Calculated properties

rhombohedral PbSnSSe(11-20) slab in R3m, 8.5 Å thick film by DFT-PBE -> electron affinity (EA) 3.48 eV
cubic NiCoAl(110) slab in F-43m, 5.8 Å thick film by DFT-PBE -> total magnetic moment per atom 0.53 Bohr magnetons per atom